rhombohedral Bi2Po3 (space group #166); PET-MAD-S 1.6+D3(BJ) (machine-learned potential); lowest optical phonon at the zone centre (negative if imaginary): 32.90 cm⁻¹